{"formula": "NaKGe2As2", "case": "slab model of the (11-20) surface, ~8 Å thick, outermost Na replaced by Ag", "xc": "r2SCAN", "remark": "doubtful: the cells may differ in a second way, such as a distortion that only some of them made, so their differences needn't come from the stated change", "calculated band gap [eV]": 0.74}
{"formula": "PtSSe", "sg": "Cm", "case": "sheet, 1 layer", "xc": "r2SCAN+D3(BJ)", "calculated band gap [eV]": 1.79}
{"formula": "TaMoN", "sg": "P4/nmm", "case": "Na substituting for Mo, 1 in 8", "xc": "PBEsol", "average DOS within approximately ±0.4 eV of the Fermi level [states/eV per atom]": 0.364}
{"formula": "RuOs3Ta4", "sg": "C2, monoclinic", "xc": "rMS-RPBEl", "average DOS within approximately ±0.4 eV of the Fermi level [states/eV per atom]": 0.644}